Calculated properties

* AlN(10-10), with one NH2 on each top Al and one H on each top N, after replacing 6.5 NH2 per nm² by Cl, in-plane supercell area: 0.93 nm2: r2SCAN+rVV10 vacuum level offset between the modified and unmodified surfaces (modified minus unmodified), referenced to the bulk-like region of the slab 2.46 eV
* α-quartz SiO2(0001) with initially 9.7 Q2 silanols (OH groups) per nm², after 0.7 HCl per nm² have adsorbed, in-plane supercell area: 1.44 nm2: HSE06//r2SCAN+rVV10 vacuum level offset between the modified and unmodified surfaces (modified minus unmodified), referenced to the bulk-like region of the slab 0.14 eV
* a-HfO2 surface after ligand exchange of 5.0 OH/nm² by Br, starting from 6.7 OH/nm², in-plane supercell area: 1.20 nm2: RPBE//r2SCAN+rVV10 (remark: a rebuilt layer, which a real surface needn't reach; one patch of a glass that a learned potential made) vacuum level offset between the modified and unmodified surfaces (modified minus unmodified), referenced to the bulk-like region of the slab 1.91 eV
* HF/a-Al2O3 (coverage 14.4 nm⁻², clean starting surface), in-plane supercell area: 1.11 nm2: r2SCAN+rVV10 (remark: a rebuilt layer, which a real surface needn't reach; one patch of a glass that a learned potential made; the slab may be too thin) vacuum level offset between the modified and unmodified surfaces (modified minus unmodified), referenced to the bulk-like region of the slab -0.07 eV
* Si(110), with one H on each top Si atom, after adsorbing 2.4 HF per nm², 1.25 nm² cell: RPBE//r2SCAN+rVV10 (remark: a rebuilt layer, which a real surface needn't reach; r2SCAN+rVV10 missed its lab check on level shifts) vacuum level offset between the modified and unmodified surfaces (modified minus unmodified), referenced to the bulk-like region of the slab 0.46 eV
* reconstructed, initially clean β-Si3N4(0001) slab with 3 Cl substituted for each of 4.0 N atoms per nm², in-plane supercell area: 1.50 nm2: rev-vdW-DF2//r2SCAN+rVV10 (remark: a rebuilt layer, which a real surface needn't reach) vacuum level offset between the modified and unmodified surfaces (modified minus unmodified), referenced to the bulk-like region of the slab 0.72 eV
* InP(110) surface carrying 10.9 adsorbed fluorine atoms per nm², with no adsorbates beforehand, in-plane supercell area: 1.47 nm2: rev-vdW-DF2//r2SCAN+rVV10 (remark: a rebuilt layer, which a real surface needn't reach; r2SCAN+rVV10 missed its lab check on level shifts) vacuum level offset between the modified and unmodified surfaces (modified minus unmodified), referenced to the bulk-like region of the slab 0.81 eV
* hydroxylated wurtzite-structure ZnO(0001) with 5.6 bridging OH per nm², following replacement of 3.7 OH per nm² with F, in-plane supercell area: 1.08 nm2: r2SCAN+rVV10 (remark: the polar slab has an unscreened field) vacuum level offset between the modified and unmodified surfaces (modified minus unmodified), referenced to the bulk-like region of the slab 1.71 eV